Q: What does r²SCAN give for CdRbBr3 in Pnma, #62?
A: The volume is 32.0 Å³ per atom.

Q: What does r²SCAN give for Ca7Sc16RhSe32 in C2/m?
A: The volume is 25.0 Å³ per atom.

Task: estimate the HSE result for Ir8As23N in Pm, #6.
Answer: volume 18.6 Å³ per atom

Task: estimate the r2SCAN+rVV10 result for GaNi2Gd in Pmma, #51.
Answer: volume 16.0 Å³ per atom

Q: What does HSE give for CdSiAsP in Cc?
A: The volume is 22.6 Å³ per atom.

Q: What does r2SCANh give for W7Sr24AsO48 in P-1, #2?
A: The volume is 14.1 Å³ per atom.

Q: What does r²SCAN give for Ca2AuSi3 in Fmmm?
A: The volume is 21.2 Å³ per atom.

Task: estimate the r²SCAN result for Sn4Cd4O11 in P1, #1.
Answer: volume 12.9 Å³ per atom

Q: What does r²SCAN give for GaFeMn in P63/mmc, #194?
A: The volume is 13.3 Å³ per atom.

Q: What does HSE06+D3 give for Mg2TeSe in I-42d, #122?
A: The volume is 28.4 Å³ per atom.

Q: What does r²SCAN give for Hf2InB in P63/mmc (no spin)?
A: The volume is 19.0 Å³ per atom.

Q: What does r²SCAN give for GaZnAgSe3 in C2221, #20?
A: The volume is 24.1 Å³ per atom.